DFT results

We ran r²SCAN + spin-orbit coupling on holes in Sn5Se7 (C2/m) (remark: The undoped crystal's own electrons and holes change the coefficient by 10 μV/K or more up to 10²⁰ per cm³ at 300 K, up to 10²¹ at 600 K and up to 10²¹ at 900 K, and the second set's often at heavier doping and lower temperature too. Those values, of which some even have their sign reversed, hang on the overlap, and on giving electrons and holes the same relaxation time. r2SCAN can close a real gap. HSE06 gives these bands no gap) and found that its Seebeck coefficient (1e+18 cm⁻³ doping, 600 K) is 0 μV K⁻¹, its Seebeck coefficient (1e+19 cm⁻³ doping, 600 K) is 1 μV K⁻¹, its Seebeck coefficient (1e+20 cm⁻³ doping, 600 K) is 6 μV K⁻¹ and its Seebeck coefficient (1e+21 cm⁻³ doping, 600 K) is 25 μV K⁻¹.
When Cs3Mo2O6F3 (P63/mmc, #194) is calculated with r2SCAN, the highest polar longitudinal optical phonon frequency is 946 cm^-1.
We ran HSE06 + spin-orbit coupling on Hg3TeSe2 (Cc, #9) and found that its undoped electrical conductivity over relaxation time at 300 K is 0.58 ×10¹⁸ per Ω m s, its undoped electrical conductivity over relaxation time at 600 K is 1.6 ×10¹⁸ per Ω m s and its undoped electrical conductivity over relaxation time at 900 K is 2.9 ×10¹⁸ per Ω m s.
In experiments on Ag3AuS2 (uytenbogaardtite, R-3c), the density is 8.3 g/cm³. We ran r2SCAN on Ag3AuS2 (I4132, #214) and found that its energy above hull (E_hull) is 6 meV/atom, its atomisation energy per atom is 3.12 eV/atom, its mass density is 8.32 g cm⁻³ and its formation enthalpy with spin-orbit coupling is -0.125 eV/atom.